{"formula": "Pd₃Ba₂", "sg": "Immm", "xc": "HSE06", "computed band gap [eV]": 0.0}
{"formula": "GaNiSrBa", "sg": "R3m", "case": "at p = 2 GPa", "xc": "HSE03", "computed band gap [eV]": 0.0}
{"formula": "MoCr7", "sg": "I4/mmm", "case": "+1% biaxial strain in the (001) plane", "xc": "HSE06", "computed band gap [eV]": 0.0}
{"formula": "TiNH", "sg": "F4̄3m", "xc": "PBEsol+SOC", "computed band gap [eV]": 0.3}